Calculated properties

Compound & Space group & Theory & Elastic Debye temperature [K] \\
\hline
rhombohedral Au1 Cu3 Sc1 Sn1 & R3m, No. 160 & PET-MAD-S 1.6 (machine-learned potential) & 256.2 \\